DFT results

scheelite thulium orthovanadate | r²SCAN | ρ_calc 6.93 g cm⁻³ | energy above the convex hull of competing phases 23 meV atom⁻¹
AlMo3Si2ON8H3 (P3m1, #156) | r²SCAN+D4 | ρ_calc 4.76 g cm⁻³ | energy above the convex hull of competing phases 22 meV atom⁻¹
alpha-quartz GeO2 (P3221), ion: H, by: interstitial, directions: 3 | HSE06 (on a learned potential's structures, which DFT didn't relax again where its forces were small, with any size correction from that potential's own relaxations, and in HSE06's lattice) | energy barrier for interstitial hydrogen migration in three dimensions with the HSE06 hybrid functional 0.35 eV
BiFeF4 (P4/nnc, #126) | r²SCAN | heat of formation -2.15 eV/atom